theta-Al2O3 [C2/m] was studied in DFT-PBE, where its directionally averaged hole effective mass (harmonic mean) equals 4.517 mₑ.
Within AM05, ordered Si1.5Ge1.5N4 [C2] (remark: doubtful) is found to have a directionally averaged hole effective mass (harmonic mean) of 1.371 mₑ.